Within r²SCAN with spin–orbit coupling, free holes in rhombohedral Sc3AlO6 (scandium aluminum oxide) in R-3 is found to have a peak thermoelectric power factor per relaxation time at 300 K of 21 ×10¹⁰ W/(m K² s), a peak thermoelectric power factor per relaxation time at 600 K of 27 ×10¹⁰ W/(m K² s) and a peak thermoelectric power factor per relaxation time at 900 K of 29 ×10¹⁰ W/(m K² s).
Negative charge carriers (e⁻) in triclinic W2Bi3SbO12 in P1 was studied in HSE06 with spin–orbit coupling, where its peak thermoelectric power factor per relaxation time at 300 K equals 6.1 ×10¹⁰ W/(m K² s), its peak thermoelectric power factor per relaxation time at 600 K equals 13 ×10¹⁰ W/(m K² s) and its peak thermoelectric power factor per relaxation time at 900 K equals 21 ×10¹⁰ W/(m K² s).
Free holes in rhombohedral In4ZnP4S in R3m was studied in HSE06 with spin–orbit coupling, where its peak thermoelectric power factor per relaxation time at 300 K equals 5.2 ×10¹⁰ W/(m K² s), its peak thermoelectric power factor per relaxation time at 600 K equals 12 ×10¹⁰ W/(m K² s) and its peak thermoelectric power factor per relaxation time at 900 K equals 20 ×10¹⁰ W/(m K² s).
Within r²SCAN with spin–orbit coupling, free holes in orthorhombic AgPS in Pnma (remark: The undoped crystal's own electrons and holes change the coefficient by 10 μV/K or more up to 10¹⁹ per cm³ at 600 K and up to 10²⁰ at 900 K, and the second set's often at heavier doping and lower temperature too. Those values, of which some even have their sign reversed, hang on the gap, and on giving electrons and holes the same relaxation time. r2SCAN usually makes a gap too narrow. HSE06 gives these bands a gap of 0.89 eV) is found to have a peak thermoelectric power factor per relaxation time at 300 K of 4.3 ×10¹⁰ W/(m K² s), a peak thermoelectric power factor per relaxation time at 600 K of 12 ×10¹⁰ W/(m K² s) and a peak thermoelectric power factor per relaxation time at 900 K of 21 ×10¹⁰ W/(m K² s).